compound & case & theory & remark & core-level Si 2p3/2 binding-energy shift (relative to Si bonded to H and 3 N in gaseous SiH(NMe2)3) [eV] & initial-state part of the Si 2p3/2 shift (relative to Si bonded to H and 3 N in gaseous SiH(NMe2)3) [eV] & final-state (screening) part of the Si 2p3/2 shift (relative to Si bonded to H and 3 N in gaseous SiH(NMe2)3) [eV] \\
\hline
low-cristobalite SiO$_2$ (101) facet terminated by single silanols at 4.9/nm² & Si atom (in a molecule with no bond to the surface; bonded to H and 3 N) of intact adsorbed SiH(NMe2)3, surface coverage 0.61 nm⁻² & r²SCAN ΔSCF on r²SCAN+rVV10 geometries & not checked against measurements & 0.07 & 0.69 & -0.62 \\